Task: estimate the PET-MAD-S 1.6 (machine-learned potential) result for As at the Ge position (As_Ge) in trigonal YAl2Ge2 in P-3m1 (1 of 12 replaced).
Answer: substitution energy -0.21 eV

Q: What does PET-OMAD-S (machine-learned potential) give for InGa2Al3As3P3 in P1?
A: The bulk modulus is 70 GPa.

Q: What does PBEsol give for a (11-20) slab of trigonal GaBN2 in P3m1 (7.2 Å thick layer)?
A: The surface energy is 0.74 J/m².

Q: What does r²SCAN give for Zr at the La position (Zr_La) in CsCl-type LaZn (1 of 16 replaced)?
A: The density of states within about 0.4 eV of the Fermi level is 0.905 states/eV per atom.

Q: What does r²SCAN give for a (11-20) slab of trigonal SbPbAsO6 in P312 (5.2 Å thick layer)?
A: The electron affinity is 3.39 eV.

Q: What does PBEsol give for tetragonal LaBiAl2O6 in P42/mcm?
A: The lattice constant a is 5.308 Å, the lattice constant c is 7.618 Å, the density is 7.702 g/cm³, the mean distance to the nearest neighbour is 2.016 Å and the mean distance from La to its 12 nearest neighbours is 2.672 Å.

Q: What does PET-MAD-S 1.6 (machine-learned potential) give for half-Heusler YPtSb?
A: The energy of formation is -1.37 eV per atom.

Q: What does HSE06 give for a (11-20) slab of trigonal InGaAlSb3 in P3m1 (4.4 Å thick layer)?
A: The ionization potential is 5.34 eV.